First-principles data

As measured, SiO2 (α-quartz, P3121) has a band gap of 8.9 eV.
Q: What does PBE give for silicon dioxide (SiO2) (space group C2, no. 5)?
A: The calculated maximum bandgap in the neighbourhood of the Fermi energy is 5.747 eV and the calculated gap between the highest occupied and lowest unoccupied levels is 5.747 eV.

Task: estimate the r²SCAN result for InAlPAs (space group R3m, no. 160) (remark: doubtful: it includes the strain energy of another functional's geometry).
Answer: enthalpy of formation -0.49 eV/atom

Task: estimate the PET-OMAD-S (machine-learned potential) result for a (100)-oriented tetragonal diplatinum silicide surface (11.9 Å thick film) (remark: doubtful).
Answer: surface energy per unit area 1.62 J m-2

Task: estimate the LDA result for SiGe3S4Se4 (space group P1, no. 1).
Answer: electron band mass 0.52 m_0

Task: estimate the PBEsol result for the (11-20) surface of W2CO (space group P3m1) (7.3 Å film).
Answer: electron affinity (EA) 4.53 eV

Q: What does PBE give for a nanosheet of VSnSe4 (space group P2/m, no. 10) (number of layers: 1)?
A: The work function Φ is 5.49 eV.

Q: What does r2SCAN+rVV10 give for the (010) surface of Sc2S3 (space group C2/m) (5.5 Å film)?
A: The E_vac − E_VBM is 5.53 eV.

Q: What does SevenNet-l3i5 (machine-learned potential) give for ZrTiN (space group Cmmm) (remark: without LO-TO splitting)?
A: The highest Γ-point phonon frequency is 493 cm⁻¹.

Q: What does SevenNet-l3i5 (machine-learned potential) give for W2MoSi6 (space group C222, no. 21)?
A: The bulk modulus B_0 is 209 GPa.

Q: What does PBE+D3 give for a nanosheet of InGaSe2 (space group R3m, no. 160) (number of layers: 1) (remark: doubtful: it includes the strain energy of another functional's geometry)?
A: The enthalpy of formation is -0.50 eV/atom.

Q: What does PBE give for AuCu2AsS4 (space group P-42m, no. 111)?
A: The density of states within about 0.4 eV of the Fermi energy is 0.481 states/eV per atom.

Task: estimate the vdW-DF-C09 result for the point defect V(Cs)^0 (site 2 of 2) in Cs3P2Cl9 (space group P-3m1, no. 164) (28 atoms/cell).
Answer: calculated maximum bandgap in the neighbourhood of the Fermi energy 1.820 eV and calculated gap between the highest occupied and lowest unoccupied levels 0.000 eV